Computed values

rev-vdW-DF2 run on reaction vtms* → Si(CH3)2(CHCH2)* + CH3* on Al/Cu-terminated η2-CuAl(001) (axes b < c < a), vtms: vinyltrimethylsilane, SiC5H12 finished: d(Si–C) at the transition state for the bond being cleaved = 2.61 angstrom, modulus of the imaginary harmonic frequency of the transition structure on a rigid slab = 270 1/cm, net Bader charge on the adsorbate in the activated complex = -1.47 e, ZPE difference between transition state and initial state = -0.05 eV